First-principles data

Q: What does DFT-r2SCAN give for Mg2TiAu3 (P4/mmm)?
A: The E$_f$ is -0.55 eV/atom.

Task: estimate the r2SCAN+rVV10 result for InSe$_3$ (P1).
Answer: C$_{44}$ 6.6 GPa, C$_{55}$ 6.6 GPa, C$_{66}$ 1.4 GPa, C$_{14}$ 0.3 GPa, C$_{15}$ 2.1 GPa and C$_{16}$ -0.2 GPa

Q: What does DFT-r2SCAN give for AlZr$_2$B$_2$ (Cmmm)?
A: The distance between nearest boron atoms is 1.81 Å, the distance between the nearest zirconium and boron atoms is 2.51 Å and the distance between the nearest aluminum and boron atoms is 2.56 Å.

Q: What does DFT-r2SCAN give for ZnCuLaAs$_2$ (P3m1)?
A: The basal-plane hole effective mass is 0.26 m_e and the hole eff. mass (c direction) is 0.66 m_e.

Q: What does DFT-r2SCAN give for Rb2RhAgH6 (P-3m1)?
A: The basal-plane hole effective mass is 4.0 m_e and the hole eff. mass (c direction) is 0.87 m_e.

Task: estimate the DFT-r2SCAN result for bodieite (Bi$_2$SO$_{10}$Te$_2$).
Answer: hydrostatic pressure coefficient of the energy gap -28.6 meV/GPa, calculated band-gap deformation potential dE_g/d ln V 1.09 eV and B 38.2 GPa

Q: What does DFT-r2SCAN give for InCu$_2$Ge (P2$_1$/m)?
A: The bulk modulus B$_0$ is 80 GPa.

Q: What does DFT-r2SCAN give for InIr$_2$Y$_4$Ge$_4$ (C2/m)?
A: The DOS at the Fermi level is 0.51 per eV per atom.

Q: What does r2SCAN+U give for Mn$_6$Mg$_4$RbO$_{15}$ (Im-3m)?
A: The DOS at the Fermi level is 0.045 per eV per atom.

Task: estimate the DFT-r2SCAN result for KMgS$_2$O$_8$ (P-1).
Answer: distance between the nearest sulfur and oxygen atoms 1.46 Å, distance between the nearest magnesium and oxygen atoms 2.05 Å and distance between the nearest potassium and oxygen atoms 2.81 Å

Q: What does DFT-r2SCAN give for Nb3Mo2 (I4/mmm)?
A: The bulk modulus B$_0$ is 213 GPa.

Task: estimate the DFT-r2SCAN result for Ga$_4$Ir$_3$RhSr$_2$ (P-4m2).
Answer: bulk modulus B$_0$ 120 GPa

Task: estimate the DFT-r2SCAN result for Ru$_2$Y$_3$ (P6$_3$/m).
Answer: DOS at the Fermi level 0.60 per eV per atom

Q: What does DFT-r2SCAN give for TaYb$_3$O$_6$ (C2/m)?
A: The bandgap calculated with spin–orbit coupling (SOC) is 0.00 eV.

Q: What does DFT-r2SCAN give for Ca3Ac2Sb3O14 (C2/m)?
A: The average partial charge on calcium by Bader partitioning is 1.62 e, the average partial charge on actinium by Bader partitioning is 2.31 e, the average partial charge on antimony by Bader partitioning is 3.07 e and the average partial charge on oxygen by Bader partitioning is -1.33 e.

Task: estimate the r2SCAN+U result for WYBa$_2$O$_6$ (R-3m).
Answer: absolute local spin moment on W including SOC 0.40 μ_B

Q: What does DFT-r2SCAN give for ScHfNiRh (F-43m)?
A: The unscreened Drude plasma energy is 5.76 eV, the lowest plasmon energy is 12.28 eV, the −ε′/ε″ (633 nm) is 0.12, the solar absorptance of an opaque sample is 43 %, the visible light transmission (VLT) through a 10 nm film is 45 % and the mean ε2 over 800–2500 nm (interband only, no Drude term) is 17.

Task: estimate the DFT-HSE06 result for Tb$_2$LaTl$_3$Se$_6$ (C2/m) (remark: 4f levels left out).
Answer: calculated E$_g$ 1.83 eV

Task: estimate the r2SCAN+U result for HfFe$_2$Ba$_3$O$_8$ (P-3m1).
Answer: average volume per atom 15.9 A^3/atom

Q: What does r2SCAN+U+rVV10 give for MnTlICl$_2$ (P2$_1$/m)?
A: The average volume per atom is 31.6 A^3/atom.

Task: estimate the r2SCAN+rVV10 shifted to the HSE06 gap result for AgBaP (P6$_3$/mmc).
Answer: calculated absorption onset energy minus bandgap 0.47 eV, direct absorption onset at α = 10 μm⁻¹ 2.05 eV, optical absorption coefficient for vertical transitions at a wavelength of 589 nm 11 per μm and limiting efficiency of a 0.5-micrometre-thick solar cell based on the direct absorption spectrum 16.0 %

Task: estimate the DFT-r2SCAN result for Sn$_2$Pt$_7$YGe$_2$ (I4/mmm).
Answer: unscreened Drude plasma energy 4.39 eV, minimum unscreened ħω_p over polarizations 2.86 eV, lowest plasmon energy 14.13 eV, −ε′/ε″ (633 nm) 0.04, solar absorptance of an opaque sample 37 % and visible light transmission (VLT) through a 10 nm film 23 %

Q: What does DFT-r2SCAN give for SnAu$_3$Pd$_4$ (I4/mmm)?
A: The CIE L* is 81, the a* is 0.00, the CIELAB b* is 5 and the CIELAB chroma is 5.

Q: What does DFT-r2SCAN give for In$_4$Pd (I4/mmm)?
A: The abs. cross section per particle volume (small sphere in water, 400–700 nm) is 11 μm²/μm³ and the abs. cross section per particle volume (small sphere in water, 700–1350 nm) is 3.0 μm²/μm³.

Task: estimate the DFT-r2SCAN result for CoMnTa$_4$ (I422).
Answer: distance between the nearest manganese and cobalt atoms 2.48 Å and distance between the nearest tantalum and manganese atoms 2.63 Å

Task: estimate the DFT-r2SCAN result for Pb3(AsO4)2 (R-3m).
Answer: average partial charge on lead by Bader partitioning 1.51 e, average partial charge on arsenic by Bader partitioning 2.79 e and average partial charge on oxygen by Bader partitioning -1.26 e

Q: What does DFT-r2SCAN give for SrGa2Al2 (P4/nmm)?
A: The mean atoms-in-molecules (AIM) basin volume for Sr is 19.3 Å³, the mean atoms-in-molecules (AIM) basin volume for Ga is 29.0 Å³ and the mean atoms-in-molecules (AIM) basin volume for Al is 14.4 Å³.

Task: estimate the DFT-r2SCAN result for SrMoNiP2 (I-4m2).
Answer: distance between the nearest molybdenum and phosphorus atoms 2.33 Å, distance between the nearest nickel and phosphorus atoms 2.33 Å and distance between the nearest strontium and phosphorus atoms 3.28 Å

Task: estimate the DFT-HSE06 result for thulium sesquitelluride (Tm$_2$Te$_3$) (Fddd) (remark: 4f levels left out).
Answer: calculated E$_g$ 1.09 eV

Task: estimate the DFT-r2SCAN result for Zn$_2$NbTi$_5$ (I4/mmm).
Answer: ħω_p 3.33 eV, root mean square (RMS) electron velocity on the Fermi surface 2.56 ×10⁵ m/s, resistivity–mean free path product (ρλ) 12.3 ×10⁻¹⁶ Ω m², minimum plasma energy ħω_p 2.34 eV, ħω_p (max) 3.73 eV and resistivity–mean free path product along the best axis 9.96 ×10⁻¹⁶ Ω m²

Task: estimate the DFT-r2SCAN result for VScB$_4$ (P6/mmm).
Answer: scandium 3d density of states at the Fermi energy per eV per scandium atom 0.25, vanadium 3d density of states at the Fermi energy per eV per vanadium atom 0.71 and boron 2p density of states at the Fermi energy per eV per boron atom 0.064

Q: What does r2SCAN+rVV10 give for Na2HoTmSe4 (P2/m)?
A: The conduction-band effective mass is 0.51 m_e.